Computed values

zircon-type LuVO₄ in I4₁/amd (element: O) was studied in r²SCAN, where its energy of a vacancy of O in a face equals 4.94 eV.